- niobium monoarsenide (NbAs) (I41md, No. 109), (110)-oriented surface, film thickness 4.9 Å: DFT (LDA) (remark: doubtful: it includes the strain energy of another functional's geometry) surface energy 1.92 J/m²
- β-Mn2V2O7 (C2/m), (110) surface, 5.1 Å film: DFT-r2SCAN (remark: doubtful: it includes the strain energy of another functional's geometry) surface energy 0.64 J/m²
- MoPt2-type VPt2 (Immm), (010) surface, 3.8 Å film: DFT-r2SCAN (remark: doubtful: it includes the strain energy of another functional's geometry) surface energy 2.74 J/m²
- ZrO2 (P42/nmc), (100) surface, 9.1 Å film: DFT-PBEsol (remark: doubtful: it includes the strain energy of another functional's geometry) surface energy 1.51 J/m²; vs expt.: ZrO2 (tetragonal, P42/nmc): mean surface energy = 0.9 J/m² (nanostructure, surface enthalpy, nanocrystalline samples, area from XRD crystallite size, oxide melt solution calorimetry)
- TiSi (Cmmm), (100) surface, 10.9 Å film: RPBE (remark: doubtful: it includes the strain energy of another functional's geometry) surface energy 1.38 J/m²
- O4 Ti1 W1 (Imm2, No. 44), (100)-oriented surface, film thickness 6.0 Å: DFT-PBEsol surface energy 0.63 J/m²
- Co6 Ir1 (R-3, No. 148), (10-11)-oriented surface, film thickness 8.3 Å: PET-OMat-S (machine-learned potential) surface energy 2.54 J/m²
- Cd1 Pb1 Te2 (R-3m, No. 166), (11-20)-oriented surface, film thickness 6.6 Å: MACE-MPA-0 (machine-learned potential) surface energy 0.28 J/m²
- B2 Co1 Ni1 (Amm2, No. 38), (010)-oriented surface, film thickness 7.3 Å: PET-OMat-S (machine-learned potential) surface energy 2.74 J/m²
- fluorite-type Al2Cu (Fm-3m, No. 225), (110)-oriented surface, film thickness 8.2 Å: MACE-MPA-0 (machine-learned potential) surface energy 1.14 J/m²
- fcc lanthanum metal (Fm-3m, No. 225), (110)-oriented surface, film thickness 10.9 Å: RPBE (remark: doubtful: it includes the strain energy of another functional's geometry) surface energy 0.63 J/m²
- Hf1 O4 Sn1 (Cmmm, No. 65), (100)-oriented surface, film thickness 3.4 Å: MACE-MPA-0 (machine-learned potential) surface energy 1.33 J/m²
- B2 PtAl (Pm-3m, No. 221), (110)-oriented surface, film thickness 17.3 Å: DFT-PBEsol surface energy 1.18 J/m²
- RuNiSi2 (P21), (100) surface, 9.1 Å film: optB88-vdW (remark: doubtful: it includes the strain energy of another functional's geometry) surface energy 2.57 J/m²
- wurtzite aluminium phosphide, (11-20)-oriented surface, film thickness 9.6 Å: MACE-MPA-0+D3(BJ) (machine-learned potential) surface energy 1.05 J/m²
- rock-salt hafnium monocarbide (Fm-3m, No. 225), (110)-oriented surface, film thickness 4.9 Å: DFT-PBE (remark: doubtful: it includes the strain energy of another functional's geometry) surface energy 3.71 J/m²; vs expt.: HfC (phase not stated): mean surface energy = 1.825 J/m² (1773 K, multiphase equilibrium)
- B20 CoSi (P213), (001) surface, 17.7 Å film: DFT-PBE surface energy 1.91 J/m²
- B1 zirconium mononitride, (110)-oriented surface, film thickness 9.6 Å: DFT-PBEsol (remark: doubtful: it includes the strain energy of another functional's geometry) surface energy 2.84 J/m²
- alpha-lithia, (111)-oriented surface, film thickness 21.4 Å: DFT-PBE surface energy 0.53 J/m²
- ordered Zr0.5Ti0.5Si (Pmn21, No. 31), (100)-oriented surface, film thickness 3.7 Å: PET-OMat-S (machine-learned potential) surface energy 1.85 J/m²
- Na2S (Pnma), (001) surface, 4.2 Å film: MACE-MPA-0+D3(BJ) (machine-learned potential) surface energy 0.57 J/m²
- Ir1 Zr2 (I4/mcm, No. 140), (101)-oriented surface, film thickness 6.4 Å: optB88-vdW surface energy 2.06 J/m²
- Cr1 N2 Nb2 W1 (P4mm, No. 99), (110)-oriented surface, film thickness 8.7 Å: DFT-PBE (remark: doubtful) surface energy 2.16 J/m²
- Hg2 Mg1 S3 (P3m1, No. 156), (11-20)-oriented surface, film thickness 4.1 Å: DFT-PBEsol surface energy 0.29 J/m²
- InGaP2 (P3m1), (11-20) surface, 6.0 Å film: PET-OMat-S (machine-learned potential) surface energy 0.57 J/m²
- HfZr2N3 (Immm), (010) surface, 4.5 Å film: DFT-r2SCAN (remark: doubtful: it includes the strain energy of another functional's geometry) surface energy 1.58 J/m²
- LaPd2Sb2 (P4/nmm), (100) surface, 4.6 Å film: DFT (LDA) (remark: doubtful: it includes the strain energy of another functional's geometry) surface energy 0.88 J/m²
- C2 Hf1 Si1 (P63mc, No. 186), (11-20)-oriented surface, film thickness 5.0 Å: DFT-PBEsol (remark: doubtful: it includes the strain energy of another functional's geometry) surface energy 1.81 J/m²
- Mg1 Mn1 N2 (I-42d, No. 122), (110)-oriented surface, film thickness 9.6 Å: MACE-MPA-0 (machine-learned potential) surface energy 1.09 J/m²
- Mo1 Si6 W2 (C2/m, No. 12), (100)-oriented surface, film thickness 3.9 Å: DFT-PBEsol surface energy 2.65 J/m²
- fcc aluminium, (111)-oriented surface, film thickness 16.2 Å: DFT-PBE surface energy 0.89 J/m²; vs expt.: Al (Fm-3m): mean surface energy = 0.98 J/m² (solid-vapor surface)
- B2 Fe1 Ni1 (P21/m, No. 11), (010)-oriented surface, film thickness 10.6 Å: PET-OMat-S (machine-learned potential) surface energy 2.81 J/m²